Within r2SCAN+rVV10, CsCu2VTe4 (C2, monoclinic) is found to have a ΔEf of -0.54 eV atom⁻¹.
Within HSE06, AlSi2C2N (P3m1, trigonal) is found to have a ΔEf of -0.65 eV atom⁻¹.